First-principles data

| Formula | Space group | System | Theory | Remark | Result |
|---|---|---|---|---|---|
| cubic GaP | - | Gd-for-Ga substitution | DD-RSH-CAM | this charge state isn't settled | minimum Gd–P interatomic distance in charge state +2 2.70 Å; Gd off-site displacement, q = +2 1.00 Å; minimum Gd–P interatomic distance in charge state +1 2.64 Å; Gd off-site displacement, q = +1 0.69 Å; minimum Gd–P interatomic distance in charge state 0 2.60 Å; Gd off-site displacement, q = 0 0.31 Å |
| ordered In0.5Al0.5P | P-4m2, No. 115 | Gd-for-In substitution | r2SCAN meta-GGA | - | minimum Gd–P interatomic distance in charge state 0 2.69 Å; Gd off-site displacement, q = 0 0.03 Å |